Crystal; Space group; System; Method; Theoretical bandgap energy [eV]
O6 Sn1 Ta2(010) surface; C2/m; 3.8 Å thick film; HSE; 3.0
Ag1 Pd1 Zr1; P6₃/mmc; -; HSE03; 0.0
Co4 Rh1 Ru2; Cm; -; r²SCAN; 0.0
H1 Ho1 O1(110) surface; F-43m; 3.7 Å thick film; HSE; 4.3